Computed values

InMgSr<sub>3</sub> (001) (Cmcm) (8.7 Å thick film) was studied in DFT (PBEsol) (remark: doubtful), where its electronic density of states near the Fermi level (within about 0.2 eV) equals 0.845 states/eV per atom. CuCoTi<sub>2</sub> (110) (P4mm) (6.4 Å thick film) was studied in DFT (r2SCAN), where its electronic density of states near the Fermi level (within about 0.2 eV) equals 0.722 states/eV per atom, its spin polarization around the Fermi energy equals 4.71 % and its highest spin moment of any atom equals 1.516 Bohr magnetons. Within DFT (PBEsol), Ru<sub>2</sub>Y<sub>4</sub>Mg<sub>3</sub> (110) (P2/m) (3.4 Å thick film) is found to have an electronic density of states near the Fermi level (within about 0.2 eV) of 0.819 states/eV per atom. A thin (100)-oriented layer of InSrN (thickness ≈ 10 Å, indices referred to the ordered cell, Tl substituted for the outermost In) was studied in MS0, where its electronic density of states near the Fermi level (within about 0.2 eV) equals 0.280 states/eV per atom. The (110) surface of Y4AgAl3 (P4/mmm) (10.0 Å film) was studied in hybrid DFT (HSE06), where its electronic density of states near the Fermi level (within about 0.2 eV) equals 0.481 states/eV per atom. Within DFT (LDA), Hf<sub>2</sub>Te<sub>3</sub> (P2<sub>1</sub>/m) (remark: doubtful) is found to have an electronic density of states near the Fermi level (within about 0.2 eV) of 0.364 states/eV per atom. CuAl (P2<sub>1</sub>/m) was studied in DFT (PBEsol), where its electronic density of states near the Fermi level (within about 0.2 eV) equals 0.259 states/eV per atom and its mean Fermi velocity ⟨v<sub>F</sub>⟩ equals 10.10 10⁵ m/s. The (010) surface of Ir2Pt (Cmcm) (11.6 Å film) was studied in HSE12s, where its electronic density of states near the Fermi level (within about 0.2 eV) equals 0.763 states/eV per atom. The (010) surface of RuRh2Co2Al5 (Cm) (6.2 Å film) was studied in GAM, where its electronic density of states near the Fermi level (within about 0.2 eV) equals 0.676 states/eV per atom. Within hybrid DFT (HSE06), the (101) surface of Ca4AuZn (P4/mmm) (10.5 Å film) is found to have an electronic density of states near the Fermi level (within about 0.2 eV) of 0.792 states/eV per atom. Rh<sub>3</sub>Ir<sub>4</sub> (101) (I4/mmm) (8.0 Å thick film) was studied in vdW-DF2, where its electronic density of states near the Fermi level (within about 0.2 eV) equals 1.431 states/eV per atom. Within HSE12s+SOC, ordered Ta<sub>0.5</sub>Nb<sub>0.5</sub>Mo (010) (Cmm2) (11.4 Å thick film) is found to have an electronic density of states near the Fermi level (within about 0.2 eV) of 0.721 states/eV per atom. A (010) film of LaIrAl (about 8 Å thick (on the ordered crystal's own axes), with Ga for the outermost Al) was studied in DFT (PBEsol), where its electronic density of states near the Fermi level (within about 0.2 eV) equals 0.730 states/eV per atom. A thin (010)-oriented layer of BiRh<sub>6</sub>Mg<sub>5</sub> (around 13 Å thick, {110} surface in the parent cubic setting, substitutional Cd on the outermost Mg sites) was studied in DFT (PBEsol) (remark: doubtful), where its electronic density of states near the Fermi level (within about 0.2 eV) equals 0.486 states/eV per atom. Within DFT (r2SCAN), Sn<sub>3</sub>Co<sub>2</sub>RuSc<sub>3</sub> (10-10) (P-62m) (6.4 Å thick film) is found to have an electronic density of states near the Fermi level (within about 0.2 eV) of 0.690 states/eV per atom, a spin polarization around the Fermi energy of -22.09 % and a highest spin moment of any atom of 1.147 Bohr magnetons. Within hybrid DFT (HSE06), Al<sub>3</sub>CrLa<sub>3</sub>Ge<sub>2</sub> (P-62m) is found to have an electronic density of states near the Fermi level (within about 0.2 eV) of 0.260 states/eV per atom, a spin polarization around the Fermi energy of 2.57 % and a highest spin moment of any atom of 3.741 Bohr magnetons. Within DFT (r2SCAN), Ga<sub>4</sub>Mn<sub>5</sub>V (110) (P4/mmm) (4.0 Å thick film) (remark: doubtful) is found to have an electronic density of states near the Fermi level (within about 0.2 eV) of 0.606 states/eV per atom, a spin polarization around the Fermi energy of -29.80 % and a highest spin moment of any atom of 3.913 Bohr magnetons. AgAu<sub>4</sub> (110) (C2/m) (10.3 Å thick film) was studied in r²SCAN+SOC, where its electronic density of states near the Fermi level (within about 0.2 eV) equals 0.266 states/eV per atom. Sn<sub>4</sub>AuNi<sub>2</sub> (10-11) (R-3m) (10.9 Å thick film) was studied in hybrid DFT (HSE06), where its electronic density of states near the Fermi level (within about 0.2 eV) equals 0.284 states/eV per atom. Within r²SCAN+rVV10, SnMnS<sub>4</sub> (P2/m) is found to have an electronic density of states near the Fermi level (within about 0.2 eV) of 0.084 states/eV per atom, a spin polarization around the Fermi energy of 8.60 % and a highest spin moment of any atom of 3.279 Bohr magnetons. Within hybrid DFT (HSE06), In<sub>2</sub>RhMg (001) (Cmcm) (8.4 Å thick film) is found to have an electronic density of states near the Fermi level (within about 0.2 eV) of 0.365 states/eV per atom. Within DFT (LDA), a 2D form of PtTe<sub>2</sub> (P6<sub>3</sub>mc) (N = 4 layers) is found to have an electronic density of states near the Fermi level (within about 0.2 eV) of 0.335 states/eV per atom. NiCaSi<sub>2</sub> (11-20) (P6<sub>3</sub>/mmc) (7.7 Å thick film) was studied in hybrid DFT (HSE06), where its electronic density of states near the Fermi level (within about 0.2 eV) equals 0.284 states/eV per atom. The (100) surface of Ti4Fe (I4/m) (10.6 Å film) was studied in r²SCAN+rVV10, where its electronic density of states near the Fermi level (within about 0.2 eV) equals 1.166 states/eV per atom.